Computed values

At the SCAN+rVV10 level, O8Se3Te (Pm, #6) (remark: doubtful: the cell and its end members may not have kept one structure) shows an energy of mixing from SeO2 and TeO2 in the Pmc21 structure of 0.668 meV/atom.